Calculated properties

ωB97X-D3(BJ) gives gaseous CrO2H(NMe2)⁻ (doublet, anion of: (dimethylamido)hydridodioxochromium) a Hirshfeld ρs of the terminal H at the central Cr of 0.00 and a Hirshfeld spin density on the NMe2 ligand of 0.07.

optB88-vdW//rev-vdW-DF2 predicts that Hf(CH3O) adsorbed on Hf/N-terminated HfN(100) (remark: the same calculation in rev-vdW-DF2 missed its lab check) has a formation energy w.r.t. Hf(s) + CH4(g) + H2O(g) + H2(g) of 0.48 eV.

DFT-r2SCAN gives Ga diffusion by exchange with a vacancy in TaB2 (tantalum diboride) (P6/mmm, No. 191) (replacing tantalum, with a tantalum-site vacancy as its partner) a Bader charge of Ga in the lowest-energy configuration of 0.71 e, a m_Ga, lowest-energy state of 0 μ_B, a ΔV_rel (ground state) of -0.4 Å^3 and a minimum Ga-B distance in the ground state of 2.00 Å.

r2SCAN+rVV10 predicts that the ligand transfer F* + AlCl(CH3)2 → CH3* + AlFCl(CH3), which hands CH3 to a top Al atom (originally bonded to 6 F; already with 1 CH3 in place of as many F) on 6-fold site of α-AlF3(01-12) (A = 1.92 nm² per surface cell) (remark: not checked against measurements; the product has a lower form) has a ΔE_rxn (separated reactants → separated products) of 2.18 eV and an energy of the desorbed gaseous product relative to its adsorbed state of 2.71 eV.

RPBE on r2SCAN geometries gives Ru replacing Hf in HfC (hafnium carbide) (Fm-3m, No. 225) (chemical potentials bounded by the elemental phases or spontaneous vacancy formation, competing compounds not considered) (remark: not checked against measurements) a heat of solution of bulk ruthenium at the Hf-rich limit of 3.22 eV and a heat of solution of bulk ruthenium at the C-rich limit of 2.10 eV.

LAK + Landauer transport predicts that Mo substituting for Ru at the Σ3 (111)[1-10] symmetric tilt grain boundary in CsCl-type RuAl (3.24 solute atoms/nm²) (remark: the same calculation in r2SCAN missed its lab check on pure metals' clean boundaries; may not be converged) has an increase in resistance-area product over the clean boundary of 0.9 fΩ m², a RA of 2.43 fΩ m², a mean electron reflection probability of 77.1 % and an areal Landauer conductance of 0.3174 ×10¹⁵ S/m².

LAK on r2SCAN geometries gives an H atom (neighbours In at 1.88 Å (which has 4 O); nearest O at 2.59 and 2.74 Å) at interstitial H (charge -1; as H on metal; nearest metals In at 1.9 Å, In at 2.7 Å, In at 2.9 Å, In at 3.1 Å and In at 3.2 Å) in amorphous In2O3 (remark: such values missed their lab check, which had only other elements; a learned potential made the glass; usually not the lowest form at this charge) a NQCC C_Q for ²H of 0.036 MHz and an EFG tensor asymmetry of 0.22.

DFT-HSE06 gives a Ga atom (bonded to 5 O at 1.87 to 2.04 Å; bonded to the added O; 3.0 Å into the amorphous InGaZnO4 from the interface) at interstitial O (charge -2; 1.8 Å into the amorphous InGaZnO4 from the interface) in a stack of amorphous SiO2 on amorphous InGaZnO4 (remark: one small model of the interface; includes a wider rearrangement of the stack) a q_Ga (IAO, ground state) of 0.96 e.

a collision-limit estimate on CCSD(T)//PBE0-D3(BJ) gives the gas-phase reaction Fe(C6H6)(cod) → Fe(C6H6) + cod (cod: 1,5-cyclooctadiene) (remark: not checked against measurements; the program warned about an electronic state) a common logarithm of an upper bound on the high-pressure-limit rate constant in s⁻¹ at 200 °C of -9.3, a common logarithm of an upper bound on the high-pressure-limit rate constant in s⁻¹ at 300 °C of -4.1 and a common logarithm of an upper bound on the high-pressure-limit rate constant in s⁻¹ at 400 °C of -0.4.

ωB97M-V/SMD//B3LYP-D4 with no outer waters predicts that aqueous [Au(C10H13N2O8)(OH)]⁻ (distorted square pyramidal, singlet, ligand bound by 2 amine N and 2 carboxyl O, protonated at carboxyl O; ligand, in any protonation state: ethylenediaminetetraacetate) has a highest occupied orbital eigenvalue εH of -8.951 eV, a LUMO energy (may be a diffuse state) of -1.024 eV, a ΔE_solv (continuum model) of -348.8 kJ/mol and an electric dipole moment μ (centre-of-mass origin) of 15.59 D.

HISS predicts that Co replacing Hf in hafnon (hafnium silicate) (total spin moment of 4 μB in the -1 charge state and 3 μB in the -2 charge state) (remark: such values missed their lab check) has an emission linewidth at 0 K for electron capture by the -1 charge state of 0.56 eV and a FWHM at 0 K of the luminescence from hole capture by a centre of charge -2 of 0.54 eV.

harmonic transition-state theory on rev-vdW-DF2 gives the reaction RhCl3* + H* → RhCl2* + HCl* on Si-terminated MnP-type RhSi(011) (axes b < a < c) precovered with 15.2 H per nm² (lateral cell area: 1.58 nm²) (remark: this method missed its lab check on clean surfaces' barriers; an adsorbed state may be short-lived; the barrier may be too low, as DFT didn't follow the whole path; a lower path may have been missed; may be too fast, as any rise to the separated fragments isn't counted) a log10(kf/s⁻¹) at 200 °C, per site at unit coverages of 2.1, a log10(kf/s⁻¹) at 300 °C, per site at unit coverages of 4.3 and a log10(kf/s⁻¹) at 400 °C, per site at unit coverages of 5.8.